First-principles data

Compound	Symmetry	System	Method	Remark	Result
SnSi₇C₆Ge₂	No. 6	-	r2SCAN+rVV10	-	density of states N(E) averaged over approximately EF ± 0.4 eV 0.104 states/eV per atom
CuAl	No. 187	Li incorporated on the Cu sublattice (LiCu), 1 in 18	r²SCAN	-	density of states N(E) averaged over approximately EF ± 0.4 eV 0.231 states/eV per atom
LuTiB4	Immm	-	LDA	-	density of states N(E) averaged over approximately EF ± 0.4 eV 0.230 states/eV per atom
Ta3WO8	C2/m	-	rSCAN	-	density of states N(E) averaged over approximately EF ± 0.4 eV 0.386 states/eV per atom
MoCr₃B₄	No. 38	neutral missing Cr atom (VCr) (site 1 of 2), 24-atom cell	GGA-PBEsol	-	density of states N(E) averaged over approximately EF ± 0.4 eV 0.573 states/eV per atom
zinc-blende SnGe	-	-	LDA	-	density of states N(E) averaged over approximately EF ± 0.4 eV 0.062 states/eV per atom
CdB₄Sn	No. 47	neutral N in an interstitial position (Nᵢ), 24-atom cell	r²SCAN	-	density of states N(E) averaged over approximately EF ± 0.4 eV 0.202 states/eV per atom
Al₂Cu	No. 164	neutral H in an interstitial position (Hᵢ), under +2% of biaxial strain in the (0001) plane ({111} on the underlying cubic axes), 27-atom cell	GGA-PBEsol	-	density of states N(E) averaged over approximately EF ± 0.4 eV 0.274 states/eV per atom
Be2Li	Fd-3m	neutral Li vacancy, 48-atom cell	PW91	-	density of states N(E) averaged over approximately EF ± 0.4 eV 0.272 states/eV per atom
Ni₃Au₃Sn₂	No. 166	Zn incorporated on the Au sublattice (ZnAu) (8-fold site), 8.33% Zn	r2SCAN+rVV10+SOC	-	density of states N(E) averaged over approximately EF ± 0.4 eV 0.457 states/eV per atom
AgZn₂	No. 194	Ga incorporated on the Zn sublattice (GaZn) (6-fold site), 12.5% Ga	LDA	doubtful: the k-mesh, or the interpolation on it, may be too coarse	density of states N(E) averaged over approximately EF ± 0.4 eV 0.188 states/eV per atom
Ta₃NbN₄	No. 25	-	GGA-PBEsol	-	density of states N(E) averaged over approximately EF ± 0.4 eV 0.073 states/eV per atom
WMo2	C2/m	-	r²SCAN	-	density of states N(E) averaged over approximately EF ± 0.4 eV 0.524 states/eV per atom
ZrN	No. 164	C incorporated on the N sublattice (CN), 1 in 18	GGA-PBEsol	-	density of states N(E) averaged over approximately EF ± 0.4 eV 0.337 states/eV per atom
PdNiAuAg	No. 8	Cu incorporated on the Pd sublattice (CuPd), 25% Cu	GGA-PBE	doubtful	density of states N(E) averaged over approximately EF ± 0.4 eV 0.851 states/eV per atom; spin polarization around the Fermi energy -24.97 %
NbPt₂Al₃	No. 26	-	LAK	-	density of states N(E) averaged over approximately EF ± 0.4 eV 0.389 states/eV per atom
CdNiO₂	No. 166	neutral Cd on the Ni site (CdNi), 28-atom cell	GGA-PBE	doubtful	density of states N(E) averaged over approximately EF ± 0.4 eV 0.107 states/eV per atom; spin polarization around the Fermi energy -23.71 %
TaNbCo6	P4/mmm	-	GGA-PBEsol	-	density of states N(E) averaged over approximately EF ± 0.4 eV 1.061 states/eV per atom
GaAlNP	P2221	-	GGA-PBE	doubtful	density of states N(E) averaged over approximately EF ± 0.4 eV 0.055 states/eV per atom
B2 AlRu	No. 221	-	revTPSS	-	density of states N(E) averaged over approximately EF ± 0.4 eV 0.750 states/eV per atom
Sr₂Sc₂CAs₂	No. 187	Ba incorporated on the Sr sublattice (BaSr), 1 in 8	r2SCAN+rVV10	-	density of states N(E) averaged over approximately EF ± 0.4 eV 0.232 states/eV per atom
TaRhCo₂	No. 123	-	GGA-PBEsol	-	density of states N(E) averaged over approximately EF ± 0.4 eV 0.944 states/eV per atom
LiCu₃	No. 69	neutral missing Cu atom (VCu) (site 2 of 2), under -0.5% of biaxial strain in the (110) plane, 32-atom cell	PBE+D3(BJ)	-	density of states N(E) averaged over approximately EF ± 0.4 eV 0.322 states/eV per atom
WNbSi4	C2/m	neutral W-on-Si antisite (next to 2 Nb, 5 Si and 3 W), 36-atom cell	r²SCAN	-	density of states N(E) averaged over approximately EF ± 0.4 eV 0.249 states/eV per atom
WSiC2	P63mc	Cr substituting for W, 1 in 8	LDA	-	density of states N(E) averaged over approximately EF ± 0.4 eV 0.432 states/eV per atom; spin polarization around the Fermi energy 5.63 %; total magnetic moment per cell 1.082 Bohr magnetons; largest local spin magnetic moment μ_spin 1.030 Bohr magnetons
Pt₂Al₃	No. 164	neutral missing Al atom (VAl) (11-fold site), under -0.8% of biaxial strain in the (0001) plane, 45-atom cell	GGA-PBEsol	-	density of states N(E) averaged over approximately EF ± 0.4 eV 0.229 states/eV per atom
MoVTe₄	No. 187	-	LDA	-	density of states N(E) averaged over approximately EF ± 0.4 eV 0.420 states/eV per atom; spin polarization around the Fermi energy -14.35 %; largest local spin magnetic moment μ_spin 0.682 Bohr magnetons
Co4Cu3Al7	P3m1	Cd substituting for Cu (next to 3 Al and 9 Cu), 16.7% Cd	r²SCAN	-	density of states N(E) averaged over approximately EF ± 0.4 eV 0.437 states/eV per atom; spin polarization around the Fermi energy -29.57 %; total magnetic moment per cell 8.956 Bohr magnetons; largest local spin magnetic moment μ_spin 1.588 Bohr magnetons
CGe₄Si₇	No. 8	neutral native Ge interstitial (Geᵢ), 36-atom cell	GGA-PBEsol	-	density of states N(E) averaged over approximately EF ± 0.4 eV 0.103 states/eV per atom
PtInAl	I-4m2	Ag substituting for Pt, under +3.6% of biaxial strain in the (001) plane, 12.5% Ag	GGA-PBEsol	-	density of states N(E) averaged over approximately EF ± 0.4 eV 0.389 states/eV per atom
MAX-phase Nb₂GaC	-	neutral missing Nb atom (VNb), 32-atom cell	PW91	-	density of states N(E) averaged over approximately EF ± 0.4 eV 0.418 states/eV per atom
YRu2Si2	I4/mmm	Zr substituting for Y, 1 in 5	GGA-PBEsol	-	density of states N(E) averaged over approximately EF ± 0.4 eV 0.506 states/eV per atom